| crystal | symmetry | system | method | remark | result |
|---|---|---|---|---|---|
| a shorted capacitor of polar (Pca21) Hf0.5Zr0.5O2 (001) between NiO2-ended LaNiO3(001) electrodes | - | 8 cation planes thick, ordered alloy, cubic perovskite LaNiO3 strained to fit the film, abrupt single-domain model, polarization counted from cubic fluorite | spin-polarized r²SCAN+rVV10 on geometries relaxed without spin | the same calculation in r2SCAN+rVV10 missed its lab check; the electrode is strained by up to 6.2%; an electrode reconstructed; a band edge is near the Fermi level in r2SCAN+rVV10, so carriers may spill into the film; includes any change in the interface's bonding | ΔφBn on switching P from pointing toward the electrode to pointing away from it 0.13 eV |
| the reaction Ni(CH2CHCH2)2* → Ni(CH2CHCH2)(CH2CHCH)* + H* on Ni/Si-terminated NiSi(111) precovered with 2.6 H per nm² | - | 1.16 nm² cell | RPBE//rev-vdW-DF2 | the layer rearranges into a higher form than its reference, and a lower one may exist; it binds differently on the clean surface | TS energy shift, covered minus clean surface, gas-referenced 0.90 eV |
| amorphous InGaZnO_x (In/Ga/Zn molar ratio 3/2/1) | - | In atom (bonded to 5 O; to 6 O without the defect; 3.79 Å from the defect) at an O vacancy holding two H (charge 0; as two H on metals; the missing O was bonded to 2 In and 2 Ga; nearest metals Ga at 1.6 Å, Ga at 1.9 Å, In at 2.9 Å, In at 3.4 Å and In at 3.5 Å) | r²SCAN | not checked against measurements; a learned potential made the glass; includes a lasting rearrangement of the glass; with the core hole its sign may differ | initial-state In 1s core-level binding energy shift relative to the In average in the defect-free film 0.05 eV; initial-state In 1s core-level binding energy shift relative to the same atom in the defect-free structure 0.08 eV |
| monoclinic HfO2 | P21/c | F on O's site next to Sc on Hf's site, in its lowest form at each charge | DD-r²SCAN | not checked against measurements | relaxation volume in charge state 0 0.2 Å³; dE_f/dε for biaxial strain in the (001) plane, tension positive, q = 0 6 meV/%; strain coefficient of the formation energy for uniaxial stress along [100], tension positive, charge state q = 0 -10 meV/% |
| GaN(0001) with three F for every four top Ga atoms, after adsorption of 1.0 HF per nm² | - | removal of one surface atom as GaF3(g), cell area 1.05 nm² | RPBE//r²SCAN+rVV10 | not checked against measurements; an upper bound; the polar slab has an unscreened field | minimum removal energy over the sites sampled, any ligands coming from the surface 4.03 eV |
| 4H-silicon carbide | P63mc | C(i)–C(i), total spin moment of 1 μB in the +1 charge state and 0 μB in the 0 charge state | HISS + one-dimensional multiphonon theory with HSE06 coupling | from an extrapolated curve; such values missed their lab check badly, and real capture can be far faster | direct nonradiative multiphonon hole capture cross section at room temperature, initial charge state 0 3.8e-16 cm² |
| Si3Ge (P-4m2) with P on 0.521% of the Si sites (1.9×10²⁰ cm⁻³) | - | ordered alloy, periodic array of neutral dopants, site beside 4 Si, at the undoped r2SCAN lattice, site symmetry -42m | r²SCAN | not checked against measurements; another form is close in energy, and other methods may prefer it | mean P nearest-neighbour bond length 2.351 angstrom; shift of P away from its nominal lattice site 0.00 angstrom; average bond length of the replaced host atom before doping 2.362 angstrom |
| amorphous In-Zn oxide (In:Zn = 2:1) | - | O atom (bonded to 3 In and 1 Zn; 3.61 Å from the defect) at an O vacancy (charge 0; the missing O was bonded to 3 In; nearest metals In at 1.3 Å, In at 1.7 Å, In at 3.4 Å, Zn at 3.5 Å and In at 3.5 Å) | r²SCAN | not checked against measurements; a learned potential made the glass; the structure isn't a minimum in HSE06; it may ionize in a larger cell; includes a lasting rearrangement of the glass; with the core hole its sign may differ | initial-state O 1s core-level binding energy shift relative to the O average in the defect-free film -0.37 eV; initial-state O 1s core-level binding energy shift relative to the same atom in the defect-free structure -0.33 eV |
| amorphous Ga-Zn oxide (Ga:Zn = 5:1) | - | H atom (neighbours Ga at 1.54 Å (which has 3 O); nearest O at 2.56 and 2.71 Å) at interstitial H (charge -1; as H on metal; nearest metals Ga at 1.5 Å, Ga at 2.7 Å, Ga at 2.8 Å, Ga at 3.2 Å and Zn at 3.4 Å) | HSE06 on r²SCAN geometries | such values missed their lab check, which had only other elements; a learned potential made the glass; usually not the lowest form at this charge | NQCC C_Q for ²H 0.079 MHz; electric field gradient asymmetry parameter 0.02 |
| GeSe with an amorphous structure | - | one He atom, energetically preferred site in one glass model, centered 3.56 Å from the nearest atom of the unperturbed network, closest approach He–Se at 3.56 Å | r²SCAN on r²SCAN+rVV10 geometries | not checked against measurements; a learned potential made the glass | binding energy of the dissolved species in the host (free gas as zero, negative if bound) 0.01 eV |
| P-3m1 hexagonal La2O3 (0001) film, free-standing, 4 cation layers | - | 3 O→NH substitutions per face per 53 Å² cell, 2×2, hkl relative to a 3.9 Å × 3.9 Å × 6.1 Å cell | r²SCAN+rVV10 | not checked against measurements | average bond distance in metal layer 1 counting inward from the surface (mean of top and bottom) 2.482 angstrom; average bond distance in metal layer 2 counting inward from the surface (mean of top and bottom) 2.444 angstrom |
| first transition state in the aqueous cleavage of the Si-C bond of Si(OH)3-CH3 (a cluster model of a low-k organosilicate) by F⁻ | - | no further explicit waters, etchant at 1 mol/L, associative path; at this point: Si-F forms | ωB97M-V/SMD//B3LYP-D4 | - | Wiberg bond order (WBO) of the silicon–carbon bond to the leaving group 0.77; IAO partial charge of the central Si 1.83 e; IAO atomic charge on the departing C atom -0.94 e; Wiberg bond order of the Si–F bond being formed 0.18 |